Within TASK on r2SCAN+rVV10 geometries, 2H-MoSe2 (P63/mmc) with F on 2.08% of the Se sites (6.7×10²⁰ cm⁻³) (bulk layered crystal, periodic array of neutral dopants, at the undoped r2SCAN+rVV10 lattice, site symmetry m, no spin-orbit coupling) (remark: not checked against measurements; another form is close in energy, and other methods may prefer it) is found to have a fraction of the conduction band edge state on fluorine of 0.5 % and a conduction band edge spin splitting (minority minus majority) of -0.019 eV.